Simulation summary

Q: What does HSE06 ΔSCF on r2SCAN+rVV10 geometries give for a Cl atom (bonded to Ge of the surface; accepting an H bond from O) of reacted Cl2 (split into Cl (on Ge) and Cl (with no bond to the surface)) on OH/H-terminated Ge(100)-(2×1) (one of each per dimer, all OH on the same side of the dimer row) (areal coverage of 0.78 per square nanometer) (remark: other products may be lower)?
A: The core-level Cl 2p3/2 binding energy (from the vacuum level of the adsorbate-free surface, calibrated to one measured line) is 203.39 eV.